Relaxed structures from a DFT study of Al on Ga's site next to Be on Ga's site in Ga2O3 (C2/m); on the Ga site with 4 O at a mean 1.84 Å and the Ga site with 6 O at a mean 2.00 Å

They can include metastable forms, forms that only their symmetry keeps from distorting, and reference structures, such as a clean host or a free molecule. Many lattices were held, and may come from another functional. Learned potentials proposed many of the starting structures, and made any amorphous part.

A supercell with the defect (1 Al, 1 Be, 66 Ga and 102 O atoms, net moment 1 μB), relaxed in HSE06:
170
Lattice="-3.3507 -4.5598 -11.2842 -1.3888 -12.1593 5.641 -10.8679 6.0797 -5.6454" pbc="T T T"
Ga -13.525 1.515 -15.271
O -13.075 -4.558 -13.495
O -13.065 -1.519 -13.487
O -13.069 1.522 -13.496
Ga -10.18 0.004 -12.961
Ga -10.175 -3.04 -12.947
O -9.191 -4.561 -12.654
O -9.191 -1.515 -12.67
Ga -13.406 -6.071 -12.347
Ga -13.414 -3.035 -12.331
Ga -13.414 0.006 -12.329
O -11.522 -6.087 -11.654
O -11.517 -3.037 -11.653
O -11.513 0.011 -11.657
O -5.389 -4.56 -11.649
O -13.573 -7.598 -10.912
O -7.441 -6.082 -10.907
O -13.572 -4.554 -10.923
O -7.444 -3.034 -10.92
O -13.573 -1.508 -10.918
Ga -11.664 -10.635 -10.256
Ga -11.678 -7.584 -10.233
Ga -5.552 -6.084 -10.233
Ga -11.678 -4.552 -10.236
Ga -5.558 -3.042 -10.237
Ga -11.675 -1.505 -10.245
Ga -11.659 1.544 -10.248
O -9.771 -7.598 -9.94
O -3.633 -6.091 -9.921
O -9.763 -4.557 -9.911
O -9.76 -1.495 -9.919
O -9.745 1.59 -9.918
Ga -8.77 -9.102 -9.598
Ga -8.78 -6.082 -9.597
Ga -8.784 -3.026 -9.617
Ga -8.787 0.046 -9.632
O -12.015 -12.155 -9.103
O -12.014 -9.118 -9.098
O -5.88 -7.608 -9.078
O -12.015 -6.076 -9.078
O -5.891 -4.564 -9.075
O -12.016 -3.026 -9.09
O -5.889 -1.519 -9.083
O -11.999 0.022 -9.089
O -11.982 3.068 -9.09
O -8.318 -12.144 -7.852
O -8.325 -0.004 -7.857
O -8.355 -9.048 -7.814
O -8.361 -6.141 -7.814
O -8.33 -3.06 -7.842
Ga -5.437 -10.637 -7.301
Ga -11.549 -9.112 -7.317
Ga -5.473 -7.595 -7.289
Ga -11.545 -6.091 -7.302
Ga -5.452 -4.564 -7.293
Ga -11.562 -3.033 -7.317
Ga -5.439 -1.523 -7.305
Ga -11.557 0.007 -7.312
Ga -11.557 3.047 -7.312
O -4.453 -12.159 -7.004
O -10.576 -10.64 -7.034
O -4.464 -9.109 -7.006
O -10.54 -7.605 -7.024
O -4.462 -6.084 -7.009
O -10.585 -4.555 -7.037
O -4.457 -3.046 -7.013
O -10.575 -1.515 -7.023
O -10.573 1.527 -7.011
O -10.567 4.579 -7.03
Ga -8.668 -13.667 -6.694
Ga -8.67 -10.609 -6.699
Ga -8.692 -4.598 -6.665
Ga -2.538 -3.034 -6.678
Ga -8.666 -1.536 -6.693
Ga -8.661 1.507 -6.707
Al -8.697 -7.581 -6.641
O -6.775 -13.677 -6.014
O -6.787 -10.623 -6.012
O -12.888 -9.106 -6.017
O -6.843 -7.586 -6.021
O -12.904 -6.087 -6.026
O -6.798 -4.579 -5.997
O -6.779 -1.526 -6.008
O -6.778 1.529 -6.012
O -8.832 -12.143 -5.289
O -8.847 -9.055 -5.305
O -8.926 -6.131 -5.282
O -2.7 -4.553 -5.274
O -8.834 -3.061 -5.277
O -2.695 -1.526 -5.281
O -8.826 -0.01 -5.285
O -8.829 3.037 -5.269
Ga -6.95 -12.152 -4.6
Ga -6.963 -9.107 -4.605
Ga -13.014 -7.57 -4.6
Ga -7.026 -6.085 -4.594
Ga -6.954 -3.049 -4.593
Ga -6.937 -0.01 -4.597
Ga -6.933 3.026 -4.591
O -5.028 -15.201 -4.285
O -5.038 -12.151 -4.274
O -5.046 -9.11 -4.274
O -11.108 -7.441 -4.277
Be -10.251 -6.091 -4.303
O -5.065 -6.08 -4.266
O -11.092 -4.727 -4.286
O -5.038 -3.043 -4.266
O -11.136 -1.59 -4.269
O -5.023 -0.001 -4.272
O -11.148 1.487 -4.271
Ga -4.058 -13.673 -3.973
Ga -4.051 -10.628 -3.983
Ga -10.182 -8.994 -3.991
Ga -4.058 -7.588 -3.98
Ga -4.057 -4.57 -3.983
Ga -10.181 -3.166 -3.985
Ga -4.032 -1.525 -3.982
Ga -10.169 -0.052 -3.991
Ga -10.18 3.017 -3.972
O -7.294 -10.63 -3.444
O -7.3 -7.598 -3.423
O -7.309 -4.569 -3.423
O -7.283 -1.524 -3.435
O -7.278 1.514 -3.439
O -9.795 -6.083 -2.35
O -3.594 -13.68 -2.207
O -3.587 -10.641 -2.213
O -9.73 -9.109 -2.208
O -3.583 -7.605 -2.206
O -3.584 -4.563 -2.207
O -9.736 -3.052 -2.203
O -3.591 -1.522 -2.201
O -3.593 1.527 -2.205
Ga -6.826 -10.64 -1.672
Ga -6.797 -7.606 -1.666
Ga -6.801 -4.563 -1.665
Ga -6.822 -1.523 -1.662
O -5.843 -12.16 -1.379
O -5.83 -9.127 -1.371
O -5.822 -6.084 -1.362
O -11.958 -4.576 -1.389
O -5.832 -3.041 -1.373
Ga -3.927 -12.159 -1.042
Ga -3.912 -9.132 -1.039
Ga -10.073 -7.649 -1.009
Ga -3.909 -6.085 -1.043
Ga -10.076 -4.515 -1.009
Ga -3.92 -3.041 -1.041
Ga -3.93 0.002 -1.045
O -2.018 -9.134 -0.363
O -8.178 -7.568 -0.404
O -2.024 -6.087 -0.363
O -8.183 -4.595 -0.406
O -2.026 -3.039 -0.367
O -10.229 -6.08 0.325
O -4.076 -10.64 0.357
O -4.074 -7.61 0.368
O -4.081 -4.561 0.375
Ga -2.136 -10.674 1.045
Ga -2.177 -7.622 1.047
Ga -2.192 -4.571 1.052
O -6.411 -9.116 1.361
O -6.403 -6.068 1.371
Ga -5.414 -10.641 1.653
Ga -5.421 -7.594 1.657
O -2.597 -12.158 2.203
O -2.498 -9.151 2.198
O -2.528 -6.097 2.205
Ga -2.106 -12.158 3.959
Ga -2.081 -9.123 3.978
